{"formula": "triclinic LiBa₇Ir₈F₄₈", "sg": "P1", "xc": "r2SCAN meta-GGA", "volume [Å³/atom]": 14.3}
{"formula": "tetragonal BaPdPtTlIn", "sg": "P4/nmm", "xc": "r2SCAN meta-GGA", "volume [Å³/atom]": 25.4}
{"formula": "tetragonal La₂Pt₅B₂", "sg": "P4/mmm", "case": "(116)-oriented surface", "xc": "DFT-LDA", "surface energy [J/m2]": 1.19}
{"formula": "Al15Sn8SbO32", "sg": "P1", "xc": "r²SCANh", "theoretical band gap [eV]": 3.74}
{"formula": "monoclinic CsTlTi₂O₅", "sg": "P2₁/c", "xc": "r2SCAN meta-GGA", "net moment [μB/atom]": 0.00}
{"formula": "NiHf3O8", "sg": "P1", "xc": "r2SCAN meta-GGA", "net moment [μB/atom]": 0.00}
{"formula": "hexagonal Ru₁₄B₉", "sg": "P6̄", "xc": "r2SCAN meta-GGA", "energy of formation [eV/atom]": -0.24}
{"formula": "Ni34Zn12N11", "sg": "P4/mmm", "xc": "r2SCAN meta-GGA", "net moment [μB/atom]": 0.00}
{"formula": "cubic Hg₃In₂Te₂O₁₂", "sg": "Pn3̄", "xc": "r²SCAN+rVV10", "density [g/cm³]": 8.58, "energy above competing phases [meV/atom]": 78, "cohesive energy [eV/atom]": 3.56}
{"formula": "CaAl2O4", "sg": "P21/m", "case": "interstitial H", "xc": "derived from the study of a defect (r²SCAN, against HSE06's band edges), and from the study of self-trapping (r²SCAN, with the carrier's self-interaction removed)", "cost of replacing a hole by a proton [eV]": -0.83}
{"formula": "LaAcO3", "sg": "P3m1", "xc": "r2SCAN meta-GGA", "shear modulus [GPa]": 39, "Young's modulus [GPa]": 104}
{"formula": "monoclinic Cu₂₉Be₃Ge₄", "sg": "C2/m", "case": "(316̄)-oriented surface", "xc": "learned potential, on a structure that it relaxed and DFT didn't", "adsorption energy of Cl by a learned potential, on a structure that it relaxed and DFT didn't [eV]": -1.42, "adsorption energy of OH by a learned potential, on a structure that it relaxed and DFT didn't [eV]": -1.34, "adsorption energy of Cl less that of OH by a learned potential, on a structure that it relaxed and DFT didn't [eV]": -0.09}
{"formula": "tetragonal Ba₂Ta₇O₈NS", "sg": "P4/nmm", "xc": "r2SCAN meta-GGA", "energy of formation [eV/atom]": -2.35}
{"formula": "tetragonal Hf₂Os₄AlSb", "sg": "P4/mmm", "xc": "r2SCAN meta-GGA", "bulk modulus [GPa]": 247}
{"formula": "Tb2MgNi9Zn3B3", "sg": "P6/mmm", "xc": "r2SCAN meta-GGA", "energy of formation [eV/atom]": -0.48}
{"formula": "CsSc4Fe2Te2", "sg": "P4/mmm", "xc": "r2SCAN meta-GGA", "surface energy of the lowest termination of the easiest face [J/m²]": 0.24}
{"formula": "triclinic HfTi₁₄Sn₄TcO₄₀", "sg": "P1̄", "xc": "r2SCAN meta-GGA", "bulk modulus [GPa]": 198}
{"formula": "tetragonal Rh₂TlAs₂", "sg": "I4/mmm", "xc": "r2SCAN meta-GGA", "energy of formation [eV/atom]": -0.42}
{"formula": "monoclinic Al₅Si₁₈C₂₀PN₄", "sg": "Pm", "xc": "r2SCAN meta-GGA", "bulk modulus [GPa]": 221}
{"formula": "Rb2Na", "sg": "P63/mmc", "case": "(10-10) surface", "xc": "r²SCAN+rVV10", "work function [eV]": 2.20}
{"formula": "hexagonal Ba₂IrSi₃", "sg": "P6/mmm", "xc": "r2SCAN meta-GGA", "theoretical band gap [eV]": 0.00}
{"formula": "orthorhombic Sc₂SbS", "sg": "Pnma", "xc": "r2SCAN meta-GGA", "volume [Å³/atom]": 22.1}
{"formula": "KY2Ge2Te2", "sg": "R-3m", "xc": "r²SCAN+rVV10, with faces that a learned potential relaxed and DFT didn't", "formation energy of a 5 nm particle, from slabs that a learned potential relaxed and DFT didn't [eV per atom]": -1.045}
{"formula": "hexagonal Sr₃Bi₂Al₂O₃", "sg": "P6₃", "xc": "r²SCANh", "volume [Å³/atom]": 25.0}
{"formula": "monoclinic PbY₈Ta₃O₂₁", "sg": "C2", "xc": "r²SCANh", "volume [Å³/atom]": 13.3}
{"formula": "Sn2SiS4", "sg": "P21/c", "xc": "r²SCAN+rVV10", "density [g/cm³]": 3.75, "energy above competing phases [meV/atom]": 12, "cohesive energy [eV/atom]": 4.05, "observed": "density 3.869 g/cm³ (monoclinic, X-ray density)"}
{"formula": "tetragonal Ti₄TaC₅", "sg": "I4/m", "case": "(001)-oriented surface", "xc": "r2SCAN meta-GGA", "remark": "on (001), N next to Ta, H to C", "energy of NH3's fragments side by side in r2SCAN [eV]": -0.22}
{"formula": "tetragonal Sc₅GaS₄", "sg": "I4/m", "xc": "r2SCAN meta-GGA", "volume [Å³/atom]": 18.4}
{"formula": "Y2Pd5Si2", "sg": "P4/mmm", "case": "(102) surface", "xc": "r2SCAN meta-GGA", "work function [eV]": 4.12}
{"formula": "monoclinic Cs₂NiTeS₂", "sg": "P2₁/m", "xc": "r²SCAN+rVV10", "density [g/cm³]": 4.42, "energy above competing phases [meV/atom]": 137, "cohesive energy [eV/atom]": 3.37}
{"formula": "rhombohedral HgZnO₂", "sg": "R3̄m", "xc": "HSE06 hybrid DFT", "theoretical least direct gap [eV]": 2.48, "theoretical band gap with spin-orbit coupling [eV]": 2.43, "density [g/cm³]": 9.06, "energy above competing phases [meV/atom]": 90}
{"formula": "tetragonal Ni₆RuZn", "sg": "I4₁/amd", "xc": "r2SCAN meta-GGA", "largest atomic moment [μB]": 1.26, "magnetisation [T]": 0.65, "size of the spin polarisation at Fermi level [%]": 52, "lead of parallel spins over the best other order [meV per magnetic atom]": 11}